DFT results

[HSE06] Na4SrSI4 (I4/mmm): calculated electronic band gap = 4.19 eV
[r2SCAN+U] CdMn2O3 (Cc): average volume per atom = 14.3 Å3/atom
[r2SCAN] LiMn2Ge (P4/mmm): ΔE_f = -0.18 eV atom⁻¹
[r2SCAN] Cu2O (Pn-3m): calculated density = 6.21 g/cm^3, energy relative to the most stable decomposition products = 27 meV per atom, cohesive energy E_c = 4.03 eV atom⁻¹; vs measured: density = 6.14 g/cm³ (cuprite, from specific gravity), cohesive energy = 1094.4 kJ/mol, or 3.7809 eV per atom (298 K)
[r2SCAN] Co4NiPt (P2_1/m): maximum on-site magnetic moment = 2.07 μB, unsigned degree of spin polarisation at E_F = 51 %, FM stabilisation energy against the most favourable competing order = 90 meV per magnetic atom
[HSE06] NaCaBiO3 (P3_1): calculated electronic band gap = 3.37 eV
[a study of an altermagnet's splitting in HSE06 (with r2SCAN's k-mesh correction)] Cu(OH)F (Pna2_1) (remark: from a coarse k-mesh): average altermagnetic spin splitting (HSE06) = 0.031 eV
[BEEF-vdW] Rb2SF6 (Pc), compare: mixture (remark: relaxed again to a volume 10% larger than its try's): formation energy calculated with the BEEF-vdW functional = -2.190 eV atom⁻¹, Bayesian error estimate for the energy of formation (BEEF-vdW) = 0.155 eV atom⁻¹, ensemble uncertainty of the reaction energy for formation from the competing phases = 7 meV per atom, ensemble probability of stability against decomposition into its competing phases = 0.0 %
[HSE06] LiFeSe2 (R3m): calculated minimum direct band gap = 1.54 eV
[HSE06] CaAl2P2 (R-3m): calculated electronic band gap = 0.80 eV
[r2SCAN+rVV10] YHTe (P-6m2): net magnetization = 0.00 Bohr magnetons per atom
[r2SCAN+rVV10] Li2CoVO4 (Pc): ΔE_f = -2.16 eV atom⁻¹